Calculated properties

In5Al2Sb7 (I-4m2) by r2SCAN meta-GGA => directional harmonic mean hole mass ⟨1/mh*⟩⁻¹ 0.082 m₀